Relaxed structures from a DFT study of these cases:
- pentakis(dimethylamido)tantalum adsorbed on a disordered RuO2 layer on Ru(0001), with 3.8 OH per nm² (a model of ruthenium's native oxide)
- the reaction O-H* + Ta(NMe2)5 → O-Ta(NMe2)4* + HNMe2 (Ta(NMe2)5 = pentakis(dimethylamido)tantalum) on a disordered RuO2 layer on Ru(0001), with 3.8 OH per nm² (a model of ruthenium's native oxide)
- the reaction Ta(NMe2)5 → C10H29N5Ta* + H* (by C-H scission; Ta(NMe2)5 = pentakis(dimethylamido)tantalum) on a disordered RuO2 layer on Ru(0001), with 3.8 OH per nm² (a model of ruthenium's native oxide)

They can include metastable forms and reference structures, such as a clean host or a free molecule. Learned potentials proposed many of the starting structures, and made any amorphous part.

A slab (C10H36N5O35Ru91Ta, net moment 4.4 μB), relaxed in r2SCAN+rVV10 with the first 25 atoms held:
178
Lattice="13.485 0 0 -6.7425 11.6784 0 0 0 32.5" pbc="T T F"
Ru 1.348 0.779 6
Ru 4.045 0.779 6
Ru 6.742 0.779 6
Ru 9.44 0.779 6
Ru 12.136 0.779 6
Ru 0 3.114 6
Ru 2.697 3.114 6
Ru 5.394 3.114 6
Ru 8.091 3.114 6
Ru 10.788 3.114 6
Ru -1.348 5.45 6
Ru 1.348 5.45 6
Ru 4.045 5.45 6
Ru 6.742 5.45 6
Ru 9.44 5.45 6
Ru -2.697 7.786 6
Ru 0 7.786 6
Ru 2.697 7.786 6
Ru 5.394 7.786 6
Ru 8.091 7.786 6
Ru -4.045 10.121 6
Ru -1.348 10.121 6
Ru 1.348 10.121 6
Ru 4.045 10.121 6
Ru 6.742 10.121 6
Ru 5.386 1.559 8.025
Ru 1.335 3.9 8.023
Ru 4.038 3.904 8.037
Ru 9.434 3.885 8.017
Ru -2.68 6.221 8.028
Ru -0.022 6.242 8.041
Ru -4.044 8.545 8.041
Ru -1.349 8.567 8.048
Ru 1.353 8.565 8.036
Ru 6.745 8.561 8.022
Ru -5.373 10.917 8.036
Ru -2.702 10.89 8.038
Ru 0.002 1.539 8.076
Ru 8.101 1.547 8.059
Ru 10.789 1.538 8.076
Ru 2.668 1.563 8.066
Ru -1.359 3.899 8.061
Ru 6.745 3.885 8.057
Ru 2.729 6.237 8.053
Ru 5.412 6.212 8.073
Ru 8.079 6.238 8.058
Ru 4.074 8.591 8.066
Ru -0.002 10.891 8.057
Ru 2.715 10.888 8.102
Ru 5.396 10.918 8.063
Ru 1.346 5.525 10.029
Ru 6.683 0.75 10.101
Ru 4.034 0.869 10.097
Ru 5.393 3.085 10.097
Ru 8.087 3.057 10.097
Ru 10.734 3.091 10.061
Ru -0.03 3.188 10.078
Ru 2.612 3.17 10.114
Ru 6.776 5.36 10.143
Ru 9.446 5.414 10.053
Ru -2.693 7.731 10.085
Ru 5.431 7.701 10.148
Ru -0.021 7.799 10.115
Ru 2.779 7.799 10.097
Ru 8.17 7.781 10.134
Ru 1.249 10.025 10.142
Ru -3.983 10.062 10.108
Ru -1.302 10.125 10.148
Ru 6.827 10.265 10.064
Ru 1.319 0.834 10.209
Ru 12.172 0.836 10.232
Ru 9.431 0.851 10.198
Ru -1.305 5.446 10.212
Ru 4.105 5.457 10.157
Ru 4.254 10.056 10.276
O 2.598 10.766 11.386
O -0.605 4.27 11.789
O -2.767 9.839 11.838
O 8.891 2.162 11.93
O 6.55 0.55 12.014
O 3.984 1.307 11.972
O 9.563 5.024 11.976
O 1.208 6.1 11.992
O 2.277 3.486 12.076
O 5.699 7.399 12.05
O 8.464 7.644 12.131
O 2.997 7.99 12.068
O 1.298 1.026 12.234
O 11.932 1.184 12.195
Ru 6.829 8.938 12.235
O 5.076 9.966 12.206
Ru 4.141 3.27 12.329
O 6.886 4.806 12.252
Ru -3.932 11.505 12.345
Ru 6.842 2.443 12.432
O 4.178 5.294 12.384
Ru 6.477 11.408 12.367
Ru -2.985 7.979 12.632
Ru -0.268 7.472 12.685
Ru 1.672 9.375 12.663
Ru -2.121 5.426 12.784
Ru -0.848 10.414 12.769
O -5.434 10.294 12.906
Ru 0.911 4.545 13.133
Ru 8.274 5.825 13.239
Ru 2.697 6.465 13.238
Ru 5.815 5.987 13.474
O 5.334 2.722 13.562
O 11.035 3.668 13.642
O -1.437 8.677 13.596
Ru 9.274 2.723 13.763
O -0.489 5.822 13.822
O -3.389 6.498 13.842
O 1.312 7.835 13.825
O 0.722 10.564 13.787
O 0.277 3.003 13.894
O -2.453 11.267 13.863
H 7.711 0.696 14.023
H 4.56 0.496 14.078
O 7.608 1.666 14.162
Ru 12.188 2.114 14.165
O 8.352 4.212 14.294
O 7.169 7.015 14.328
H 4.37 9.931 14.32
O 12.943 0.286 14.374
O 4.309 6.973 14.437
O 2.329 4.907 14.581
H 2.953 10.928 14.715
O 10.364 1.685 14.927
H 6.376 4.135 14.962
O 5.68 4.811 14.977
H 5.581 11.505 15.006
C 3.709 10.262 15.131
H 4.247 6.502 15.281
H 1.879 5.25 15.364
H 3.213 9.36 15.509
H -1.604 4.387 15.943
H 1.098 2.068 15.974
H 6.107 9.629 15.96
H 9.938 4.215 16.054
N -0.997 2.366 16.207
H 0.126 4.155 16.175
N 4.454 10.944 16.195
H 6.742 0.659 16.431
C -0.865 3.805 16.484
H 1.016 10.226 16.467
H 0.219 0.658 16.588
C 0.276 1.741 16.621
C 5.436 10.012 16.742
Ta 10.53 1.12 16.943
H 7.608 2.122 16.902
H 8.47 4.376 17.007
N 8.695 0.322 17.137
C 9.548 4.164 17.065
C 7.447 1.079 17.158
H 4.939 9.132 17.176
C 1.614 10.594 17.31
H 2.502 9.976 17.4
H 6.035 10.491 17.514
H 0.503 2.053 17.643
H -0.981 4 17.555
H 10.005 4.978 17.647
N 9.799 2.88 17.687
H 6.976 1.015 18.148
H 1.013 10.47 18.221
N 11.383 0.704 18.712
H 3.814 10.452 18.895
H -1.234 2.593 19.013
C 9.254 2.92 19.036
H 8.192 3.199 19.018
C 12.167 1.626 19.506
H 9.344 1.954 19.53
C 4.362 11.185 19.482
H 9.772 3.677 19.641
H -0.307 1.238 19.694
H 5.289 10.713 19.837
H 3.761 11.43 20.369
H 11.695 1.787 20.485

A slab (C10H36N5O35Ru91Ta, net moment 4.4 μB), relaxed in r2SCAN+rVV10 with the first 25 atoms held:
178
Lattice="13.485 0 0 -6.7425 11.6784 0 0 0 32.5" pbc="T T F"
Ru 1.348 0.779 6
Ru 4.045 0.779 6
Ru 6.742 0.779 6
Ru 9.44 0.779 6
Ru 12.136 0.779 6
Ru 0 3.114 6
Ru 2.697 3.114 6
Ru 5.394 3.114 6
Ru 8.091 3.114 6
Ru 10.788 3.114 6
Ru -1.348 5.45 6
Ru 1.348 5.45 6
Ru 4.045 5.45 6
Ru 6.742 5.45 6
Ru 9.44 5.45 6
Ru -2.697 7.786 6
Ru 0 7.786 6
Ru 2.697 7.786 6
Ru 5.394 7.786 6
Ru 8.091 7.786 6
Ru -4.045 10.121 6
Ru -1.348 10.121 6
Ru 1.348 10.121 6
Ru 4.045 10.121 6
Ru 6.742 10.121 6
Ru 5.386 1.559 8.025
Ru 1.335 3.9 8.023
Ru 4.039 3.904 8.037
Ru 9.434 3.885 8.017
Ru -2.68 6.221 8.028
Ru -0.022 6.242 8.041
Ru -4.044 8.545 8.041
Ru -1.349 8.567 8.048
Ru 1.352 8.565 8.036
Ru 6.744 8.561 8.022
Ru -5.373 10.917 8.037
Ru -2.702 10.89 8.038
Ru 0.002 1.54 8.075
Ru 8.101 1.547 8.059
Ru 10.79 1.538 8.076
Ru 2.668 1.563 8.066
Ru -1.358 3.899 8.061
Ru 6.745 3.885 8.057
Ru 2.729 6.237 8.053
Ru 5.412 6.212 8.073
Ru 8.079 6.238 8.057
Ru 4.074 8.591 8.066
Ru -0.001 10.891 8.057
Ru 2.715 10.888 8.102
Ru 5.397 10.917 8.064
Ru 1.346 5.525 10.029
Ru 6.682 0.75 10.101
Ru 4.034 0.869 10.097
Ru 5.392 3.086 10.096
Ru 8.088 3.057 10.097
Ru 10.735 3.09 10.06
Ru -0.03 3.187 10.078
Ru 2.612 3.17 10.113
Ru 6.777 5.361 10.143
Ru 9.445 5.414 10.052
Ru -2.693 7.731 10.085
Ru 5.43 7.7 10.15
Ru -0.021 7.799 10.114
Ru 2.779 7.799 10.097
Ru 8.17 7.78 10.136
Ru 1.249 10.026 10.142
Ru -3.985 10.062 10.109
Ru -1.303 10.125 10.148
Ru 6.827 10.265 10.065
Ru 1.319 0.833 10.205
Ru 12.173 0.835 10.232
Ru 9.431 0.851 10.198
Ru -1.304 5.447 10.212
Ru 4.104 5.457 10.157
Ru 4.254 10.055 10.277
O 2.599 10.766 11.386
O -0.606 4.27 11.788
O -2.768 9.839 11.837
O 8.891 2.162 11.93
O 6.55 0.55 12.014
O 3.985 1.306 11.971
O 9.561 5.026 11.974
O 1.208 6.1 11.992
O 2.276 3.484 12.076
O 5.7 7.396 12.052
O 8.462 7.64 12.133
O 2.997 7.99 12.068
O 1.297 1.022 12.232
O 11.931 1.183 12.195
Ru 6.829 8.936 12.235
O 5.075 9.963 12.208
Ru 4.14 3.269 12.329
O 6.884 4.807 12.251
Ru -3.932 11.505 12.346
Ru 6.843 2.443 12.432
O 4.175 5.293 12.382
Ru 6.475 11.406 12.368
Ru -2.986 7.979 12.633
Ru -0.268 7.472 12.685
Ru 1.673 9.374 12.664
Ru -2.121 5.426 12.783
Ru -0.848 10.413 12.768
O -5.436 10.292 12.909
Ru 0.911 4.545 13.131
Ru 8.273 5.824 13.241
Ru 2.696 6.464 13.238
Ru 5.812 5.986 13.476
O 5.334 2.72 13.561
O 11.036 3.667 13.639
O -1.436 8.677 13.594
Ru 9.275 2.723 13.765
O -0.488 5.821 13.821
O -3.386 6.498 13.843
O 1.312 7.834 13.825
O 0.722 10.565 13.785
O 0.278 3.001 13.89
O -2.456 11.266 13.863
H 7.71 0.696 14.025
H 4.558 0.494 14.078
O 7.608 1.666 14.162
Ru 12.187 2.116 14.166
O 8.356 4.214 14.295
O 7.168 7.007 14.334
H 4.352 9.951 14.32
O 12.939 0.287 14.375
O 4.307 6.974 14.438
O 2.329 4.905 14.58
H 2.932 10.935 14.74
O 10.363 1.695 14.938
H 6.371 4.132 14.961
O 5.676 4.809 14.977
H 5.577 11.508 15.009
C 3.698 10.272 15.141
H 4.244 6.504 15.283
H 1.879 5.248 15.364
H 3.213 9.364 15.519
H -1.595 4.391 15.949
H 1.104 2.065 15.963
H 6.095 9.627 15.961
H 9.947 4.218 16.051
N -0.989 2.368 16.207
H 0.136 4.155 16.167
N 4.451 10.952 16.202
H 6.746 0.694 16.45
C -0.853 3.807 16.483
H 1.008 10.254 16.478
H 0.225 0.658 16.585
C 0.285 1.741 16.615
C 5.431 10.017 16.746
H 7.622 2.151 16.916
Ta 10.537 1.132 16.953
H 8.484 4.386 17.012
C 9.562 4.175 17.064
N 8.698 0.344 17.151
C 7.455 1.109 17.174
H 4.932 9.141 17.187
C 1.609 10.618 17.322
H 2.493 9.994 17.41
H 6.038 10.495 17.512
H 0.518 2.055 17.636
H -0.96 4.001 17.555
H 10.022 4.994 17.636
N 9.82 2.897 17.696
H 6.986 1.051 18.166
H 1.007 10.495 18.233
N 11.393 0.712 18.718
H 3.806 10.47 18.907
H -1.205 2.593 19.013
C 9.284 2.948 19.048
H 8.219 3.216 19.034
C 12.19 1.628 19.507
C 4.367 11.195 19.49
H 9.386 1.988 19.552
H 9.799 3.717 19.641
H -0.287 1.23 19.69
H 5.292 10.713 19.835
H 3.776 11.446 20.383
H 11.724 1.794 20.489

A slab (C10H36N5O35Ru91Ta, net moment 3.8 μB), relaxed in r2SCAN+rVV10 with the first 25 atoms held:
178
Lattice="13.485 0 0 -6.7425 11.6784 0 0 0 32.5" pbc="T T F"
Ru 1.348 0.779 6
Ru 4.045 0.779 6
Ru 6.742 0.779 6
Ru 9.44 0.779 6
Ru 12.136 0.779 6
Ru 0 3.114 6
Ru 2.697 3.114 6
Ru 5.394 3.114 6
Ru 8.091 3.114 6
Ru 10.788 3.114 6
Ru -1.348 5.45 6
Ru 1.348 5.45 6
Ru 4.045 5.45 6
Ru 6.742 5.45 6
Ru 9.44 5.45 6
Ru -2.697 7.786 6
Ru 0 7.786 6
Ru 2.697 7.786 6
Ru 5.394 7.786 6
Ru 8.091 7.786 6
Ru -4.045 10.121 6
Ru -1.348 10.121 6
Ru 1.348 10.121 6
Ru 4.045 10.121 6
Ru 6.742 10.121 6
Ru 5.384 1.561 8.029
Ru 1.338 3.901 8.026
Ru 4.036 3.903 8.04
Ru 9.433 3.882 8.014
Ru -2.682 6.227 8.02
Ru -0.017 6.244 8.036
Ru 2.727 6.232 8.049
Ru -4.043 8.547 8.041
Ru 1.352 8.569 8.034
Ru 6.744 8.557 8.019
Ru -5.373 10.916 8.041
Ru -2.701 10.89 8.041
Ru 0.006 1.538 8.067
Ru 8.098 1.548 8.063
Ru 10.783 1.544 8.071
Ru 2.668 1.563 8.073
Ru -1.359 3.895 8.054
Ru 6.744 3.883 8.063
Ru 5.411 6.208 8.076
Ru 8.073 6.237 8.056
Ru -1.346 8.57 8.05
Ru 4.078 8.591 8.068
Ru -0.001 10.892 8.061
Ru 2.715 10.885 8.103
Ru 5.393 10.914 8.071
Ru 9.439 5.423 10.034
Ru 1.345 5.531 10.035
Ru 6.683 0.756 10.106
Ru 4.035 0.876 10.114
Ru 5.386 3.087 10.107
Ru 8.1 3.061 10.108
Ru 10.741 3.091 10.055
Ru -0.032 3.187 10.072
Ru 2.604 3.17 10.128
Ru -2.688 7.742 10.085
Ru -0.014 7.798 10.115
Ru 2.772 7.793 10.083
Ru 8.169 7.78 10.131
Ru 1.251 10.029 10.15
Ru -3.996 10.068 10.105
Ru 6.824 10.251 10.065
Ru 1.311 0.831 10.219
Ru 12.169 0.811 10.18
Ru 9.433 0.85 10.196
Ru -1.303 5.441 10.163
Ru 6.773 5.363 10.153
Ru 4.1 5.457 10.161
Ru 5.429 7.692 10.152
Ru -1.299 10.125 10.162
Ru 4.258 10.05 10.282
O 2.615 10.775 11.382
O -0.61 4.271 11.754
O -2.696 9.901 11.823
O 8.876 2.198 11.924
O 6.569 0.607 12.029
O 3.999 1.334 11.995
O 9.515 5.121 11.951
O 1.21 6.106 11.998
O 2.983 7.991 12.037
O 2.24 3.473 12.097
O 5.72 7.366 12.063
O 8.467 7.662 12.134
O 11.899 1.116 12.207
O 5.087 9.954 12.239
O 1.295 1.019 12.252
O 6.869 4.835 12.31
Ru 6.834 8.928 12.252
Ru -3.906 11.518 12.343
Ru 4.114 3.283 12.352
O 4.154 5.294 12.378
Ru 6.526 11.362 12.382
Ru 6.852 2.511 12.459
Ru -2.971 8.053 12.628
Ru -2.143 5.516 12.704
Ru -0.243 7.504 12.68
Ru 1.703 9.393 12.675
Ru -0.793 10.464 12.781
O -5.389 10.268 12.902
Ru 0.843 4.539 13.123
O 11.005 3.688 13.318
Ru 8.275 5.874 13.256
Ru 2.72 6.481 13.255
Ru 5.778 6.047 13.512
O 5.352 2.826 13.625
O -1.407 8.722 13.587
Ru 12.07 2.097 13.823
Ru 9.321 2.785 13.754
O -0.527 5.834 13.775
O -3.367 6.559 13.822
O 1.334 7.856 13.837
O 0.781 10.598 13.796
O -2.422 11.294 13.867
H 7.75 0.747 14.025
H 4.579 0.528 14.077
O 0.121 3.02 14.065
O 7.657 1.715 14.174
O 8.454 4.286 14.329
O 4.252 6.939 14.28
O 12.885 0.28 14.399
O 7.149 7.05 14.36
O 2.235 4.96 14.585
H 5.434 11.421 14.776
O 10.54 1.919 14.894
H 5.843 3.946 14.924
O 5.867 4.86 15.269
H 1.765 5.32 15.348
H 3.738 3.714 15.627
H 4.349 6.374 15.927
H 4.037 2.015 16.049
H 8.864 5.657 16.073
H 8.754 7.421 16.087
H 8.344 1.844 16.549
H 6.587 2.007 16.543
C 3.788 3.01 16.451
H 5.684 8.147 16.516
H 3.959 8.572 16.502
C 8.754 6.526 16.716
H 2.318 6.933 16.764
H 2.779 2.919 16.882
N 4.392 6.545 16.943
C 4.729 7.981 17.01
C 7.481 2.173 17.137
H 9.726 3.52 17.278
Ta 6.159 4.941 17.382
H 2.74 5.311 17.396
C 3.006 6.367 17.406
H 9.632 6.589 17.374
N 4.753 3.416 17.452
N 7.631 3.574 17.507
N 7.529 6.449 17.505
H 7.535 8.528 17.863
H 7.438 1.54 18.035
C 8.971 3.745 18.044
H 4.792 8.299 18.051
H 4.841 1.45 18.198
H 9.135 4.754 18.406
H 2.898 6.747 18.421
C 7.515 7.579 18.414
C 4.69 2.477 18.558
H 9.136 3.044 18.874
H 3.703 2.498 19.041
H 6.633 7.564 19.051
H 8.41 7.569 19.054
H 5.451 2.697 19.305
H 3.718 4.939 19.364
N 5.8 5.197 19.369
H 7.835 5.334 19.893
C 4.52 5.211 20.042
C 6.859 5.235 20.358
H 4.304 6.202 20.469
H 4.513 4.498 20.878
H 6.857 4.313 20.959
H 6.723 6.074 21.056

A slab (C10H36N5O35Ru91Ta, net moment 3.8 μB), relaxed in r2SCAN+rVV10 with the first 25 atoms held:
178
Lattice="13.485 0 0 -6.7425 11.6784 0 0 0 32.5" pbc="T T F"
Ru 1.348 0.779 6
Ru 4.045 0.779 6
Ru 6.742 0.779 6
Ru 9.44 0.779 6
Ru 12.136 0.779 6
Ru 0 3.114 6
Ru 2.697 3.114 6
Ru 5.394 3.114 6
Ru 8.091 3.114 6
Ru 10.788 3.114 6
Ru -1.348 5.45 6
Ru 1.348 5.45 6
Ru 4.045 5.45 6
Ru 6.742 5.45 6
Ru 9.44 5.45 6
Ru -2.697 7.786 6
Ru 0 7.786 6
Ru 2.697 7.786 6
Ru 5.394 7.786 6
Ru 8.091 7.786 6
Ru -4.045 10.121 6
Ru -1.348 10.121 6
Ru 1.348 10.121 6
Ru 4.045 10.121 6
Ru 6.742 10.121 6
Ru 5.384 1.561 8.031
Ru 1.339 3.898 8.027
Ru 4.035 3.898 8.039
Ru 9.433 3.881 8.009
Ru -2.681 6.226 8.023
Ru -0.02 6.244 8.035
Ru -4.043 8.546 8.042
Ru 1.352 8.566 8.034
Ru 6.743 8.558 8.019
Ru -5.374 10.916 8.04
Ru -2.702 10.892 8.04
Ru 0.005 1.539 8.069
Ru 8.1 1.547 8.061
Ru 10.784 1.543 8.071
Ru 2.669 1.568 8.078
Ru -1.36 3.895 8.057
Ru 6.744 3.882 8.062
Ru 2.728 6.233 8.05
Ru 5.41 6.21 8.074
Ru 8.075 6.238 8.052
Ru -1.348 8.57 8.051
Ru 4.076 8.59 8.068
Ru -0.002 10.891 8.057
Ru 2.714 10.886 8.101
Ru 5.394 10.915 8.072
Ru 9.439 5.418 10.034
Ru 1.34 5.53 10.029
Ru 6.685 0.752 10.103
Ru 4.034 0.876 10.115
Ru 5.4 3.085 10.109
Ru 8.086 3.057 10.106
Ru 10.738 3.092 10.055
Ru -0.034 3.189 10.076
Ru 2.599 3.168 10.149
Ru 6.774 5.366 10.142
Ru -2.692 7.738 10.09
Ru -0.019 7.798 10.113
Ru 2.772 7.795 10.088
Ru 8.164 7.782 10.127
Ru 1.249 10.028 10.143
Ru -3.991 10.066 10.106
Ru 6.823 10.252 10.067
Ru 1.311 0.832 10.216
Ru 9.438 0.849 10.197
Ru 12.168 0.81 10.189
Ru -1.307 5.44 10.167
Ru 4.101 5.457 10.158
Ru 5.426 7.69 10.154
Ru -1.301 10.126 10.156
Ru 4.256 10.051 10.285
O 2.607 10.771 11.383
O -0.605 4.275 11.777
O -2.725 9.888 11.827
O 8.927 2.169 11.943
O 6.585 0.555 12.021
O 3.991 1.336 11.993
O 9.506 5.1 11.953
O 1.165 6.111 11.99
O 2.22 3.482 12.105
O 5.701 7.372 12.067
O 8.448 7.658 12.132
O 2.967 7.986 12.053
O 1.292 1.02 12.25
O 11.899 1.124 12.217
O 5.076 9.959 12.24
Ru 4.093 3.306 12.338
O 6.87 4.844 12.256
Ru 6.822 8.929 12.252
Ru -3.913 11.521 12.345
Ru 6.896 2.444 12.426
O 4.134 5.314 12.379
Ru 6.519 11.366 12.384
Ru -3.007 8.043 12.636
Ru -2.158 5.509 12.717
Ru -0.291 7.511 12.683
Ru 1.682 9.392 12.668
Ru -0.816 10.434 12.789
O -5.399 10.265 12.902
Ru 0.848 4.57 13.151
Ru 8.245 5.867 13.239
Ru 2.654 6.471 13.229
O 11.003 3.713 13.37
O 5.402 2.821 13.501
Ru 5.773 6.019 13.47
O -1.449 8.712 13.609
Ru 12.071 2.113 13.832
Ru 9.327 2.768 13.771
O -0.548 5.851 13.796
O -3.409 6.538 13.83
O 1.291 7.853 13.827
O 0.757 10.573 13.809
O -2.444 11.286 13.872
H 7.775 0.709 14.046
H 4.565 0.516 14.088
O 0.135 3.03 14.061
O 7.672 1.676 14.188
O 8.335 4.237 14.318
O 4.261 7.033 14.325
O 12.897 0.294 14.402
O 7.154 7.019 14.358
O 2.289 4.937 14.572
H 5.442 11.439 14.777
O 10.544 1.92 14.91
H 6.574 4.301 15.13
O 5.795 4.867 15.291
H 4.235 6.818 15.297
H 4.459 2.853 15.37
H 1.91 5.265 15.398
H 2.71 2.689 15.553
C 3.662 2.745 16.097
H 4.449 8.892 16.107
H 6.364 2.505 16.189
H 8.295 5.286 16.194
H 2.473 7.634 16.301
H 8.712 6.993 16.382
H 6.026 8.17 16.441
H 3.792 1.796 16.638
H 8.049 2.731 16.666
C 5.014 8.287 16.825
C 8.379 6.093 16.914
C 7.022 2.623 17.046
N 3.663 3.863 17.033
N 4.371 6.983 16.989
H 1.567 3.798 17.246
C 2.934 7.192 17.195
Ta 5.215 5.122 17.313
H 2.429 6.255 17.422
H 6.991 1.687 17.623
H 9.163 5.849 17.646
N 7.128 6.35 17.577
H 5.041 8.842 17.773
C 2.477 3.747 17.864
N 6.649 3.744 17.886
H 2.747 7.885 18.025
H 7.823 8.177 18.316
H 2.446 2.774 18.374
H 2.434 4.53 18.618
H 8.588 3.959 18.695
C 7.331 7.263 18.673
C 7.543 3.822 19.015
H 6.397 7.526 19.157
N 4.717 5.283 19.274
H 8.006 6.821 19.421
H 4.34 7.349 19.424
H 7.512 2.887 19.591
H 4.879 3.209 19.603
H 7.272 4.644 19.674
C 4.3 6.447 20.029
C 4.653 4.121 20.15
H 3.271 6.328 20.4
H 3.65 4.028 20.588
H 4.938 6.593 20.913
H 5.357 4.213 20.988

A slab (C10H36N5O35Ru91Ta, net moment 3.1 μB), relaxed in r2SCAN+rVV10 with the first 25 atoms held:
178
Lattice="13.485 0 0 -6.7425 11.6784 0 0 0 32.5" pbc="T T F"
Ru 1.348 0.779 6
Ru 4.045 0.779 6
Ru 6.742 0.779 6
Ru 9.44 0.779 6
Ru 12.136 0.779 6
Ru 0 3.114 6
Ru 2.697 3.114 6
Ru 5.394 3.114 6
Ru 8.091 3.114 6
Ru 10.788 3.114 6
Ru -1.348 5.45 6
Ru 1.348 5.45 6
Ru 4.045 5.45 6
Ru 6.742 5.45 6
Ru 9.44 5.45 6
Ru -2.697 7.786 6
Ru 0 7.786 6
Ru 2.697 7.786 6
Ru 5.394 7.786 6
Ru 8.091 7.786 6
Ru -4.045 10.121 6
Ru -1.348 10.121 6
Ru 1.348 10.121 6
Ru 4.045 10.121 6
Ru 6.742 10.121 6
Ru 5.387 1.561 8.027
Ru 1.339 3.899 8.026
Ru 4.035 3.901 8.04
Ru 9.433 3.881 8.014
Ru -2.68 6.227 8.026
Ru -0.018 6.244 8.035
Ru -4.042 8.543 8.04
Ru 1.355 8.567 8.036
Ru 6.744 8.557 8.018
Ru -5.373 10.916 8.038
Ru -2.701 10.888 8.038
Ru 0.005 1.538 8.067
Ru 8.099 1.548 8.065
Ru 10.782 1.545 8.071
Ru 2.666 1.566 8.072
Ru -1.359 3.896 8.058
Ru 6.745 3.882 8.061
Ru 2.73 6.236 8.054
Ru 5.411 6.208 8.075
Ru 8.074 6.238 8.055
Ru -1.346 8.569 8.052
Ru 4.073 8.589 8.067
Ru -0.001 10.892 8.058
Ru 2.713 10.888 8.103
Ru 5.392 10.915 8.067
Ru 9.439 5.422 10.037
Ru 1.345 5.527 10.03
Ru 6.686 0.755 10.107
Ru 4.036 0.872 10.097
Ru 5.391 3.087 10.105
Ru 8.094 3.059 10.113
Ru 10.741 3.094 10.057
Ru -0.031 3.19 10.075
Ru 2.601 3.168 10.138
Ru 6.774 5.361 10.148
Ru -2.685 7.738 10.096
Ru 5.429 7.695 10.146
Ru -0.013 7.799 10.114
Ru 2.778 7.792 10.102
Ru 8.17 7.78 10.13
Ru 1.25 10.029 10.147
Ru -3.992 10.066 10.102
Ru 6.82 10.256 10.059
Ru 1.307 0.833 10.224
Ru 12.164 0.812 10.181
Ru 9.433 0.852 10.201
Ru -1.303 5.44 10.17
Ru 4.102 5.454 10.16
Ru -1.303 10.126 10.156
Ru 4.254 10.051 10.28
O 2.612 10.769 11.383
O -0.584 4.271 11.772
O -2.696 9.897 11.826
O 6.584 0.576 12.031
O 3.99 1.318 11.968
O 8.881 2.185 11.952
O 9.504 5.122 11.956
O 1.192 6.093 12
O 2.24 3.474 12.108
O 5.693 7.389 12.05
O 8.458 7.664 12.129
O 2.994 7.956 12.076
O 11.888 1.115 12.207
Ru 6.817 8.926 12.238
O 5.074 9.962 12.231
O 1.289 1.027 12.252
Ru 4.112 3.28 12.336
O 6.883 4.806 12.284
Ru -3.917 11.509 12.321
O 4.156 5.292 12.407
Ru 6.515 11.366 12.367
Ru 6.857 2.475 12.455
Ru -2.152 5.512 12.709
Ru -0.266 7.499 12.67
Ru -2.991 8.057 12.662
Ru 1.703 9.374 12.666
Ru -0.789 10.441 12.777
O -5.405 10.274 12.875
Ru 0.856 4.556 13.158
O 10.992 3.689 13.318
Ru 8.253 5.873 13.254
Ru 2.665 6.452 13.258
Ru 5.788 5.986 13.486
O 5.331 2.74 13.554
O -1.398 8.713 13.61
Ru 12.053 2.1 13.82
Ru 9.305 2.792 13.775
O -0.542 5.84 13.791
O -3.386 6.534 13.836
O 1.304 7.837 13.828
O 0.786 10.574 13.792
O -2.419 11.302 13.845
H 4.582 0.54 14.04
O 0.116 3.018 14.04
H 7.743 0.769 14.107
O 7.64 1.736 14.237
O 7.127 7.055 14.328
O 12.874 0.27 14.404
O 8.424 4.297 14.35
O 4.278 6.975 14.443
H -3.664 9.146 14.49
H 2.931 1.91 14.644
O 2.248 4.936 14.636
H 5.404 11.411 14.747
O 10.535 1.928 14.898
H 6.457 4.217 15.017
O 5.692 4.816 14.998
H 1.756 0.743 15.301
H 4.219 6.534 15.303
H -4.968 10.043 15.263
H 1.78 5.306 15.396
C -4.289 9.207 15.421
H 8.627 8.272 15.466
C 2.433 1.558 15.558
H -1.135 11.233 15.762
H 1.827 2.401 15.912
H 4.81 2.587 15.88
H -1.983 7.994 16.026
H -0.112 9.969 16.439
N 3.411 1.161 16.56
N -3.455 9.403 16.564
C -0.546 10.959 16.636
H 6.362 10.06 16.748
H 0.284 11.673 16.731
C 4.359 2.242 16.816
C -2.656 8.226 16.861
H -3.303 7.351 17.008
H -0.202 0.831 17.211
H 3.85 3.107 17.263
H 7.639 9.002 17.375
H 5.151 1.91 17.486
C 7.109 9.936 17.547
N -5.469 11.058 17.591
Ta -3.375 11.147 17.574
H -2.059 8.379 17.761
N -1.371 10.953 17.838
C 0.549 0.576 17.974
H 1.222 1.427 18.084
H 6.547 9.849 18.489
H -0.094 9.588 18.806
H 0.013 0.433 18.924
C -0.576 10.561 18.978
H 0.233 11.282 19.166
H 4.519 1.365 19.649
N -3.493 11.378 19.574
H -4.7 9.686 19.864
H -1.193 10.482 19.872
C 3.864 0.786 20.3
C -4.289 10.525 20.425
H 3.103 1.463 20.712
H -5.129 11.076 20.872
H 4.463 0.42 21.147
H -3.686 10.121 21.251
